DFT results

Q: What does r²SCAN+rVV10 give for an α-In2Se3-type monolayer of Al2SSe2 (S-Al-Se-Al-Se from the bottom) (the polar form is the one with its fourfold metal below, uniform polarization reversal at fixed lattice, starting with the fourfold metal below and sixfold above, s is the path length over all atoms) (remark: not checked against measurements)?
A: The electrostatic potential difference at s = 4.66 Å (top vacuum minus bottom vacuum) is 2.10 V.